Computed values

LAK ΔSCF on r²SCAN geometries gives a Zn atom (neighbours O at 1.96, 1.97, 2.01 and 2.02 Å; nearest metal Zn at 2.75 Å; 2.35 Å from the defect) at interstitial H (charge +1; as a hydroxyl; nearest metals Zn at 2.3 Å, In at 2.6 Å, In at 2.7 Å, In at 2.7 Å and In at 2.8 Å) in amorphous indium zinc oxide with an atomic In:Zn ratio of 2:1 (remark: not checked against measurements; a learned potential made the glass; the structure isn't a minimum in HSE06; without the cell's charged background, about 0.2 eV higher per unit of positive charge) a core-level Zn 2p binding-energy shift (relative to its element's mean in the defect-free film) of 0.36 eV.

HSE06 ΔSCF on r²SCAN geometries predicts that a Zn atom (with a share of the trapped electrons; neighbours O at 1.91, 2.03 and 2.17 Å; nearest metal Zn at 2.55 Å; 1.9 Å from the defect) at an O vacancy holding one H (charge -1; as H on metal; the missing O was bonded to 1 In and 3 Zn; nearest metals Zn at 1.9 Å, Zn at 2.1 Å, Zn at 2.1 Å, In at 2.2 Å and Zn at 3.1 Å) in amorphous indium zinc oxide with an atomic In:Zn ratio of 1:3 (remark: not checked against measurements; a learned potential made the glass; it may ionize in a larger cell; metals trap two of the electrons, and in HSE06 such forms are almost never as stable as charge +1; without the cell's charged background, about 0.2 eV higher per unit of positive charge) has a core-level Zn 2p binding-energy shift (relative to its element's mean in the defect-free film) of -0.08 eV.

HSE06 ΔSCF on r²SCAN geometries gives a Zn atom (neighbours O at 1.89, 1.97 and 2.12 Å; H at 1.62 Å; nearest metal Zn at 2.77 Å; 1.62 Å from the defect) at interstitial H (charge -1; as H on metal; nearest metals Zn at 1.6 Å, Zn at 1.8 Å, Zn at 3.0 Å, Zn at 3.0 Å and Zn at 3.2 Å) in amorphous gallium zinc oxide with an atomic Ga:Zn ratio of 1:5 (remark: not checked against measurements; a learned potential made the glass; usually not the lowest form at this charge; without the cell's charged background, about 0.2 eV higher per unit of positive charge) a core-level Zn 2p binding-energy shift (relative to its element's mean in the defect-free film) of -0.01 eV.

r²SCAN ΔSCF gives a Zn atom (neighbours O at 1.85, 1.96 and 2.04 Å; H at 1.65 Å; nearest metal Zn at 2.68 Å; 1.65 Å from the defect) at an O vacancy holding one H (charge +1; as H on metal; the missing O was bonded to 1 In, 1 Ga and 2 Zn; nearest metals Zn at 1.9 Å, Zn at 2.0 Å, Ga at 2.1 Å, In at 2.4 Å and In at 3.3 Å) in amorphous In-Ga-Zn oxide (In:Ga:Zn = 2:3:1) (remark: not checked against measurements; a learned potential made the glass; without the cell's charged background, about 0.2 eV higher per unit of positive charge) a core-level Zn 2p binding-energy shift (relative to its element's mean in the defect-free film) of 0.22 eV.

LAK ΔSCF on r²SCAN geometries predicts that a Zn atom (with a share of the trapped electrons; neighbours O at 1.95 and 2.04 Å; H at 1.74 Å; nearest metal In at 2.57 Å; 1.15 Å from the defect) at an O vacancy holding one H (charge -1; as H on metal; the missing O was bonded to 1 In and 2 Zn; nearest metals Zn at 1.2 Å, In at 1.8 Å, Zn at 2.0 Å, Zn at 3.2 Å and Zn at 3.3 Å) in amorphous In-Ga-Zn oxide (In:Ga:Zn = 2:1:3) (remark: not checked against measurements; a learned potential made the glass; it may ionize in a larger cell; metals trap two of the electrons, and in HSE06 such forms are almost never as stable as charge +1; without the cell's charged background, about 0.2 eV higher per unit of positive charge) has a core-level Zn 2p binding-energy shift (relative to its element's mean in the defect-free film) of 0.06 eV.

r²SCAN ΔSCF gives a Zn atom (with a share of the trapped electrons; neighbours O at 1.98, 2.01 and 2.16 Å; nearest metal Zn at 2.55 Å; 1.67 Å from the defect) at an O vacancy (charge 0; the missing O was bonded to 1 In, 1 Ga and 2 Zn; nearest metals Zn at 1.6 Å, Zn at 1.7 Å, In at 2.2 Å, Ga at 2.4 Å and Zn at 2.8 Å) in amorphous indium gallium zinc oxide with an atomic ratio of In:Ga:Zn = 1:3:6 (remark: not checked against measurements; a learned potential made the glass) a core-level Zn 2p binding-energy shift (relative to its element's mean in the defect-free film) of 0.00 eV.

LAK ΔSCF on r²SCAN geometries predicts that a Zn atom (neighbours O at 1.90, 2.03, 2.04 and 2.05 Å; nearest metal Zn at 2.79 Å; 3.89 Å from the defect) at interstitial H (charge +1; as a hydroxyl; nearest metals Ga at 2.4 Å, Zn at 2.6 Å, Ga at 3.2 Å, Zn at 3.4 Å and Zn at 3.6 Å) in amorphous Ga-Zn oxide (Ga:Zn = 1:1) (remark: not checked against measurements; a learned potential made the glass; includes a lasting rearrangement of the glass; without the cell's charged background, about 0.2 eV higher per unit of positive charge) has a core-level Zn 2p binding-energy shift (relative to its element's mean in the defect-free film) of 0.02 eV.

PBEsol ΔSCF on HSE06 geometries gives a Zn atom (bonded to 4 O at 1.92 to 2.08 Å; 4.5 Å from the defect's centre; 1.4 Å into the amorphous SiO2 from the interface) at an O vacancy with added N (charge +5; 2.1 Å into the amorphous InGaZnO4 from the interface) in a stack of amorphous InGaZnO4 capped with amorphous SiO2 (remark: atoms' shifts narrowly missed their lab check; one small model of the interface; includes a wider rearrangement of the stack; an unsure alignment; atoms move off their sites; the passivant doesn't stay bonded at the defect; includes this model's interface dipole) a core-level Zn 2p binding-energy shift (relative to the mean line inside the amorphous InGaZnO4 without the defect) of 1.64 eV, an initial-state part of the Zn 2p shift (relative to the mean line inside the amorphous InGaZnO4 without the defect) of 1.46 eV and a final-state (screening) part of the Zn 2p shift (relative to the mean line inside the amorphous InGaZnO4 without the defect) of 0.18 eV.